{"formula": "m-HfO2(-111) surface, modified from bare by replacing O with 2 Cl (0.8 nm⁻²)", "case": "recoil ejection of HfCl2 from the surface, Hf at z_top − 1.77 Å (z_top = highest atom), HfCl2 kicked as one unit along the outward normal with its shared ligands, bonded to the surface via 5 Hf-O and 3 Cl-Hf, A = 1.31 nm², T = 0 K, 17.1 eV recoil, single trajectory, fragment = kicked atoms + ligands that went with them − any that came off", "xc": "r²SCAN molecular dynamics", "remark": "may be off, as the trajectory didn't conserve energy well", "peak force opposing the fragment's departure [eV/Å]": 7.08, "rise of the departing fragment at the maximum attractive force [angstrom]": 0.80}
{"formula": "a 2-atom Mg cluster on W(110), with half a layer of O in threefold hollows (2×1)", "case": "lowest form found, including any reaction with the surface", "xc": "r²SCAN+rVV10", "remark": "it reacts with the surface, and a lower structure may well be missing", "shortest Mg-Mg internuclear distance in the cluster [angstrom]": 2.83, "shortest interatomic distance to O in the surface [angstrom]": 1.98, "total Hirshfeld spin moment of the cluster [Bohr magnetons]": 0.0, "metal–support adhesion energy of the whole cluster, with the free cluster held in its adsorbed shape (positive if bound) [eV]": 4.45}
{"formula": "α-cristobalite SiO2(101) with 4.9 single silanols per nm²", "case": "reaction O-H* + SiH3Cl → O-SiH3* + HCl (first ligand exchange), 1.63 nm² cell", "xc": "transition-state theory on rev-vdW-DF2//r²SCAN+rVV10", "remark": "r2SCAN+rVV10 missed its lab check on barriers", "log10(r/s⁻¹) per free site from the gas at 1 Torr and 100 °C": -5.7, "log10(r/s⁻¹) per free site from the gas at 1 Torr and 200 °C": -4.3, "log10(r/s⁻¹) per free site from the gas at 1 Torr and 300 °C": -3.3, "log10(r/s⁻¹) per free site from the gas at 1 Torr and 400 °C": -2.6, "log_10 k(100 °C) for barrier crossing by the adsorbed reactant (k in s⁻¹)": 0.9, "log_10 k(200 °C) for barrier crossing by the adsorbed reactant (k in s⁻¹)": 3.1}
{"formula": "reaction 4/3 Al(CH3CH(CH2)CH3)3(g) + 1/2 [RhCl(CO)2]2(g) → RhAl(s) + 1/3 AlCl3(g) + 4 CH3C(CH2)CH3(g) + 2 CO(g) + 2 H2(g)", "xc": "optB88-vdW//rev-vdW-DF2", "remark": "this method missed its lab check, putting depositions too far uphill", "E_elec(products) − E_elec(reactants) [eV]": 1.41, "reaction Gibbs energy at 200 °C with all gaseous species at partial pressures of 1 bar [eV]": -3.75, "reaction Gibbs energy at 300 °C with all gaseous species at partial pressures of 1 bar [eV]": -4.68, "reaction Gibbs energy at 400 °C with all gaseous species at partial pressures of 1 bar [eV]": -5.60}
{"formula": "non-crystalline MgAl2O4", "case": "one He atom", "xc": "PBE0-D3(BJ) on r²SCAN+rVV10 geometries", "remark": "not checked against measurements; a learned potential made the glass", "solution energy at the most stable site (relative to the free gas, negative if bound, median of 5 cells) [eV]": 0.18}
{"formula": "clean Pd(111)", "case": "O atom (bonded to Ru) of intact adsorbed RuO4, areal coverage of 0.95 per square nanometer", "xc": "r²SCAN on r²SCAN+rVV10 geometries", "remark": "a charge-transfer final state, so the main line may lie higher", "net Bader charge of the core-ionized oxygen atom, core-hole charge included [e]": -0.50, "change in adsorbate Bader electron population from the ground state to the core-hole state (overestimates electron transfer)": 0.95}
{"formula": "monoclinic ZrO2", "sg": "P21/c", "case": "Ag on Zr's site, charge +2, spin 1/2, about C1 symmetry, nucleus: O with 4 Zr at 2.16 to 2.28 Å, 2.54 Å from the atom with the most spin", "xc": "HSE06 hybrid DFT", "remark": "a lower, rearranged state exists", "¹⁷O Fermi contact term [MHz]": -6.46, "anisotropic part b of the ¹⁷O hyperfine interaction (A∥ = a_iso + 2b) [MHz]": -5.04, "eQV_zz/h at the ¹⁷O nucleus [MHz]": -0.61, "EFG asymmetry parameter η": 0.70, "spin density integrated over the atom's Voronoi cell [electrons]": 0.026, "PAW-sphere s spin population of the atom [electrons]": 0.001}
{"formula": "(0001)-oriented wurtzite-phase ZnO, surface-hydroxylated to 5.6 bridging OH groups/nm²", "case": "surface Zn atom (bonded to 3 O, and to N of the adsorbate; 1.4 Å below the adsorbate-free surface's top heavy atom) beside intact adsorbed pyridine, areal coverage of 0.92 per square nanometer", "xc": "r²SCAN ΔSCF on r²SCAN+rVV10 geometries", "remark": "the slab has an unscreened polarization field; the slab's own field lowers the top's lines by roughly 0.2 eV against the substrate's; its calibration, in a metal, may not carry over; a bond of the surface opens", "BE(Zn 2p3/2) relative to E_vac of the surface prior to adsorption (single-line experimental calibration) [eV]": 1024.39}